DFT results

Compound & Space group & Method & Result \\
\hline
Na2NiPtO4 & P2/m & r2SCAN+U & electron effective mass along b 0.78 mₑ; electron effective mass at 15° from the normal to the bc plane 1.2 mₑ; electron effective mass me* at 15° from c 1.9 mₑ \\
Ba4CoI2O12 & R-3m & DFT (r2SCAN) & in-plane (ab) electron effective mass 0.41 mₑ; electron effective mass along [001] 1.1 mₑ \\
AgIr3Y4 & R-3m & DFT (r2SCAN) & calculated E_gap 0.0 eV \\
Ti6FeSn2 & P-62m & DFT (r2SCAN) & N(EF) including spin-orbit coupling 0.60 per eV per atom \\
CrVSe5 & P21/m & r2SCAN+rVV10 & electronic density of states at the Fermi level N(EF) 0.28 per eV per atom \\
Co5CuO8 & R-3m & r2SCAN+U & average volume per atom 10 A^3/atom \\
Ti6Si2P & P-62m & DFT (r2SCAN) & Ti 3d projected DOS at the Fermi level (states/eV per Ti atom) 0.45; Si 3p projected DOS at the Fermi level (states/eV per Si atom) 0.079; P 3p projected DOS at the Fermi level (states/eV per P atom) 0.017 \\
Br2Dy2Ge & P-3m1 & r2SCAN+rVV10 & energy separation ΔE to the next valence band 0.00 eV \\